With PET-OMat-S (machine-learned potential), we obtain for Hf3MnIr2 [P4/mmm] a frequency of the lowest Γ-point optical mode (negative values denote imaginary frequencies) of 64.16 1/cm.
Calculations on CoCu3O8Pd4 [R-3m] with CHGNet 0.3.0 (machine-learned potential) yield a mean atomic volume of 11 Å³ per atom.
With optPBE-vdW, we obtain for the neutral Co vacancy in Co2Rh [Fd-3m] (24-atom cell) an average DOS within approximately ±0.4 eV of the Fermi level of 1.186 states/eV per atom, a degree of spin polarisation around E_F of -56.33 %, a total magnetization of the cell of 34.74 μB and a highest spin moment of any atom of 1.856 μB.
Calculations on a (001)-oriented CKN surface [Pmmn] (15.8 Å film) with r²SCAN+rVV10 yield an electron affinity χ of 1.6 eV.
Calculations on the neutral Ag vacancy in Ag4Al8Y [C2/m] (26-atom cell, from the pure elements) with vdW-DF3-opt1 (remark: doubtful: it includes the strain energy of another functional's geometry) yield a ΔE_f of 0.2 eV.
Calculations on Fr4K2I3Cl3 [P-3m1] with PET-MAD-S 1.6 (machine-learned potential) yield a Hill-averaged shear modulus G_H of 5.63 GPa, an aggregate Young's modulus Y (VRH) of 14.73 GPa, a single-crystal elastic constant C11 of 19.44 GPa, a single-crystal elastic constant C12 of 7.50 GPa, a single-crystal elastic constant C13 of 10.61 GPa and a single-crystal elastic constant C33 of 19.64 GPa.
With r²SCAN, we obtain for NbO8Ti2V [Imm2] a mean atomic volume of 11 Å³ per atom.
Calculations on Hf incorporated on the Ti sublattice (site 1 of 2) in NbO8Ti2W [Pmmm] (1 in 6) with LDA yield an average DOS within approximately ±0.4 eV of the Fermi level of 0.526 states/eV per atom.
Calculations on a (010)-oriented CGeSi surface [Cm] (9.9 Å film) with optB88-vdW (remark: doubtful: the cells may differ in a second way, such as a distortion that only some of them made, so their differences needn't come from the stated change) yield a work function of 4.9 eV.
With GGA-PBEsol, we obtain for a (10-10)-oriented CaGeZn surface [P-62m] (11.9 Å film) a work function of 2.8 eV.
Calculations on AsBaGaRh2 [I4mm] with GGA-PBEsol yield an average DOS within approximately ±0.4 eV of the Fermi level of 0.364 states/eV per atom.
With PET-OMat-S (machine-learned potential), we obtain for GeNiTa [Pnma] an enthalpy of formation of -0.4 eV atom⁻¹.